Simulation summary

- Mo2Pd (C2/m): r2SCAN meta-GGA crystallographic density D_x 10.71 g/cm^3, E_hull (compound itself excluded from the hull) 31 meV atom⁻¹, E_coh 5.13 eV/atom, DOS at the Fermi level 0.62 per eV per atom
- BaZn2As2 (P-3m1, no. 164): r2SCAN meta-GGA formation energy from the elements -0.8 eV/atom
- AgCuMgSiS4 (I-4, no. 82): HSE06 hybrid DFT magnetic moment 0.0 μ_B/atom
- U4N7 (Fd-3m, no. 227): r2SCAN+rVV10 formation energy from the elements -1.6 eV/atom
- Lu12Zr11PO41N (Cm, no. 8): HSEsol cell volume per atom 15 Å³ per atom
- Ba2BiInSe5 (Cmc21, no. 36): the study of doping limits (r2SCAN+rVV10, against HSE06's band edges) p-type Fermi level limit above E_v -0.21 eV, CBM energy minus n-type Fermi-level pinning energy -0.10 eV
- RbBiS2 (R-3m), elements: metals: r2SCAN+rVV10 minimum swap energy ΔE_swap over pairs of unlike atoms 1.58 eV
- Sr4Ir2O9 (P321, no. 150): r2SCAN meta-GGA cell volume per atom 15 Å³ per atom
- Zr2GaBi2Sb (P-4m2, no. 115): r2SCAN meta-GGA cell volume per atom 24 Å³ per atom
- Hf3Pb2C2 (R-3m, no. 166): r2SCAN meta-GGA cell volume per atom 19 Å³ per atom
- ordered Sn0.2Ge0.4Si0.4 (I-4, no. 82): r2SCAN+rVV10 cell volume per atom 24 Å³ per atom
- PtOsP8F24 (R3m), (11-23) surface: r2SCAN+rVV10 E_surf 0.1 J/m^2
- Ca2YTh3Sb6 (C2/c, no. 15): r2SCAN meta-GGA crystallographic density D_x 6.86 g/cm^3, E_hull (compound itself excluded from the hull) 2 meV atom⁻¹, E_coh 4.69 eV/atom, DOS at the Fermi level 0.24 per eV per atom
- KSr2PCl2 (P63/mmc): r2SCAN meta-GGA cell volume per atom 31 Å³ per atom
- Pt7AuSb16 (P-1, no. 2): r2SCAN+rVV10 modulus of rigidity 63 GPa, E 160 GPa
- Zn(NH2)F (I212121): HSE06 hybrid DFT calculated smallest direct gap 5.52 eV
- Pa2C(01-13) surface (P-3m1, no. 164): r2SCAN meta-GGA E_surf 1.3 J/m^2
- CuHgBe2AlTe5 (C222, no. 21): HSE06 hybrid DFT calculated VBM–CBM gap 1.9 eV
- Tl3NdSe3(001) surface (P21/m, no. 11): r2SCAN+rVV10 E_surf 0.2 J/m^2
- NiCu3 (Cmmm): r2SCAN meta-GGA (remark: the magnetic order is undecided) maximum local magnetic moment 0.40 μ_B, magnetisation μ_0M 0.09 T, magnitude of the spin polarisation of the Fermi-level density of states 21 %, energetic preference for ferromagnetism over the lowest-lying alternative ordering 0.0 meV per magnetic atom
- ZnSc4Hf(AsO4)6(001) surface (Cm, no. 8): r2SCAN meta-GGA (remark: may be polar) E_surf 1.4 J/m^2
- ordered Ge0.25Si0.75C (P63mc, no. 186): r2SCAN meta-GGA cell volume per atom 11 Å³ per atom
- La2Cu2Ti3O10 (Cmce): HSE06 hybrid DFT formation energy from the elements -2.9 eV/atom
- LiScTi2N4 (Ccc2, no. 37): HSE06 hybrid DFT calculated smallest direct gap 0.60 eV, crystallographic density D_x 4.35 g/cm^3, E_hull (compound itself excluded from the hull) 60 meV atom⁻¹
- Sc2Zr2GeSi2Se (Pmmn): r2SCAN meta-GGA compression modulus 104 GPa
- TbNiGe(101) surface (Pnma, no. 62): RPBE E_ads of CO (RPBE) -1.67 eV
- CsKBi2Nb2WO12 (C2, no. 5): r2SCAN meta-GGA surface energy weighted by Wulff facet area fractions 0.34 J/m^2, fraction of the Wulff shape covered by the predominant {hkl} family 49 %, ECS flatness 2.2
- RbY2ZrO2N2 (R-3m), (0001) surface, another cut: r2SCAN+rVV10 E_surf 1.2 J/m^2
- Ca2Cd15Al2Si6O32 (P-1), neutral Cd vacancy: r2SCAN meta-GGA change in net spin moment caused by a single vacancy 1.97 μ_B
- Fe9Zn (Cmmm, no. 65): r2SCAN meta-GGA (remark: the magnetic order is undecided) maximum local magnetic moment 2.81 μ_B, magnetisation μ_0M 0.00 T, magnitude of the spin polarisation of the Fermi-level density of states 0.00 %, energetic preference for ferromagnetism over the lowest-lying alternative ordering -1 meV per magnetic atom
- ScPt5Bi2 (I4/mmm): DFT (PBEsol) modulus of rigidity 34 GPa, E 87 GPa
- Lu5Cu4Zr10N20 (C2/m): r2SCAN meta-GGA calculated VBM–CBM gap 0.0 eV